Calculated properties

When a (310)-oriented surface of WOF4 [I4/m, tetragonal] is calculated with r2SCAN+U+rVV10, the surface energy per unit area is 0.11 J/m2.